| Compound | System | Functional | Adsorption selectivity S_ads |
|---|---|---|---|
| LAU-type SiO2 at 216 K and 3 bar | 10% Kr in Ar | PBE-D4 | 74.9 |